{"formula": "amorphous ternary oxide containing indium and zinc in a mole ratio of 1 to 3", "case": "O atom (bonded to 1 In and 3 Zn; 3.56 Å from the defect) at an O vacancy (charge +2; the missing O was bonded to 1 In and 4 Zn; nearest metals Zn at 2.0 Å, Zn at 2.1 Å, Zn at 2.3 Å, In at 2.4 Å and Zn at 3.0 Å)", "xc": "DFT-r2SCAN", "remark": "not checked against measurements; a learned potential made the glass; includes a lasting rearrangement of the glass; without the cell's charged background, about 0.2 eV higher per unit of positive charge; with the core hole its sign may differ", "O 1s BE shift (initial state only) vs. mean O BE of the defect-free film [eV]": -0.36, "ΔEB(O 1s, initial state) with respect to the same site in the defect-free cell [eV]": -0.29}